DFT results

Task: estimate the DFT (PBE) result for BeTiN<sub>2</sub> (P3m1).
Answer: heat of formation -1.21 eV atom⁻¹

Task: estimate the r2SCAN+rVV10 result for RbAgHfTe<sub>3</sub> (P2<sub>1</sub>/m).
Answer: G-modulus 14 GPa and Young's modulus (Y) 35 GPa

Q: What does hybrid DFT (HSE06) give for Ca<sub>2</sub>H(BH<sub>4</sub>)<sub>3</sub> (Pm)?
A: The theoretical band gap is 4.82 eV.

Task: estimate the DFT (r2SCAN) result for Sr<sub>2</sub>Ru<sub>3</sub>Si<sub>3</sub> (P4/nmm).
Answer: density 5.55 g/cm3, atomization energy per atom 5.26 eV atom⁻¹ and DOS at the Fermi level 0.37 per eV per atom

Task: estimate the DFT (PBE) result for SrZnB2O5 (Pc).
Answer: average volume per atom 13.1 Å³ per atom

Task: estimate the PBEsol+DMFT at 600 K result for cubic RbMnCl<sub>3</sub>.
Answer: magnetic-ion PDOS normalized to the total DOS at the poorer DMFT gap edge (0 when the gap is absent or determined by a wide band) 25 % and DMFT average long-lived local moment per Mn atom 4.9 μB

Q: What does DFT (r2SCAN) give for Li<sub>3</sub>MnSb<sub>2</sub> (I-42d)?
A: The max. atomic moment is 4.15 μB, the μ_0M_s is 0.35 T, the absolute DOS spin polarization at E<sub>F</sub> is 100 % and the min(E<sub>non</sub>-FM) − E<sub>FM</sub> is 93 meV per magnetic atom.

Q: What does DFT (r2SCAN) give for RbLiAu<sub>4</sub> (Cmmm)?
A: The net magnetic moment μ is 0.00 μB/atom.

Q: What does DFT (r2SCAN) give for EuMg2Si2 (P4/mmm)?
A: The B<sub>0</sub> is 58 GPa.

Q: What does DFT (r2SCAN) give for NaTiCl<sub>5</sub> (P1)?
A: The density is 1.91 g/cm3, the energy relative to competing phases is 29 meV atom⁻¹ and the atomization energy per atom is 3.64 eV atom⁻¹.

Q: What does DFT (r2SCAN) give for Li<sub>5</sub>Ni<sub>3</sub>Si<sub>4</sub> (P-3m1)?
A: The net magnetic moment μ is 0.00 μB/atom.

Task: estimate the DFT (r2SCAN) result for RbAl<sub>2</sub>F<sub>7</sub> (P2/c).
Answer: net magnetic moment μ 0.00 μB/atom

Task: estimate the r2SCAN+rVV10 result for InTaSe<sub>2</sub> (P-6m2).
Answer: net magnetic moment μ 0.00 μB/atom

Q: What does HSE06+D3 give for (Br<sub>2</sub>)(Cl<sub>2</sub>)(ICl<sub>3</sub>) (P1)?
A: The theoretical E<sub>g</sub>^dir is 2.79 eV and the density is 3.07 g/cm3.

Task: estimate the r2SCAN+rVV10 result for NaLaTc<sub>2</sub>O<sub>6</sub> (R-3).
Answer: max. atomic moment 1.52 μB and μ_0M_s 0.00 T

Task: estimate the DFT (PBE) result for β-CrPO<sub>4</sub>.
Answer: net magnetic moment μ 0.00 μB/atom

Task: estimate the r2SCAN+rVV10 result for Cr<sub>2</sub>CF<sub>2</sub> (P-3m1).
Answer: max. atomic moment 2.46 μB, μ_0M_s 0.00 T and min(E<sub>non</sub>-FM) − E<sub>FM</sub> -315 meV per magnetic atom

Experimentally, PbSnF4 (tetragonal, P4/nmm) has a density of 6.57 g/cm³ (X-ray density).
Q: What does DFT (r2SCAN) give for PbSnF4 (P21/m)?
A: The density is 6.70 g/cm3 and the atomization energy per atom is 4.04 eV atom⁻¹.

Task: estimate the DFT (r2SCAN) result for LiSnBi (F-43m).
Answer: net magnetic moment μ 0.00 μB/atom

Task: estimate the DFT (PBE) result for LaCoSn (Pnma) (spin polarization neglected).
Answer: average volume per atom 22.2 Å³ per atom

Task: estimate the hybrid DFT (HSE06) result for wolframite-type MnReO4 (P2/c).
Answer: theoretical band gap 0.68 eV

Q: What does r2SCAN+rVV10 give for PBr<sub>3</sub> (Pnma)?
A: The average volume per atom is 31.6 Å³ per atom.

Task: estimate the DFT (r2SCAN) result for AgNbF6 (P42/mcm).
Answer: density 4.47 g/cm3, energy relative to competing phases -68 meV atom⁻¹ and atomization energy per atom 4.68 eV atom⁻¹

Q: What does DFT (r2SCAN) give for Li<sub>2</sub>Ta<sub>2</sub>AlN<sub>2</sub> (P6<sub>3</sub>/mmc)?
A: The net magnetic moment μ is 0.00 μB/atom.

Q: What does DFT (PBE) give for Pd<sub>4</sub>Ga (I4/m)?
A: The net magnetic moment μ is 0.00 μB/atom.

Task: estimate the DFT (r2SCAN) result for CaCO<sub>3</sub> (P2<sub>1</sub>).
Answer: net magnetic moment μ 0.00 μB/atom

Q: What does hybrid DFT (HSE06) give for PdPt<sub>2</sub>I<sub>6</sub> (P2<sub>1</sub>/c)?
A: The theoretical band gap is 1.84 eV.

Task: estimate the hybrid DFT (HSE06) result for HgAs<sub>2</sub>O<sub>6</sub> (P-31m).
Answer: theoretical band gap 2.69 eV

Q: What does DFT (r2SCAN) give for RuO(AsO4) (P4/n)?
A: The max. atomic moment is 1.17 μB, the μ_0M_s is 0.00 T and the min(E<sub>non</sub>-FM) − E<sub>FM</sub> is -244.7 meV per magnetic atom.

Q: What does DFT (r2SCAN) give for Ca<sub>2</sub>Mn<sub>3</sub>Si<sub>5</sub>N<sub>10</sub> (P1)?
A: The heat of formation is -1.13 eV atom⁻¹.

Task: estimate the DFT (PBE) result for layered perovskite K<sub>2</sub>ZnF<sub>4</sub>.
Answer: theoretical band gap 4.35 eV

Measurements on LuI3 (R-3) find a band gap of 4.2 eV and a density of 5.68 g/cm³.
Q: What does HSE06+D3 give for LuI<sub>3</sub> (P6<sub>3</sub>/mmc)?
A: The theoretical E<sub>g</sub>^dir is 2.55 eV, the density is 5.28 g/cm3 and the energy relative to competing phases is 140 meV atom⁻¹.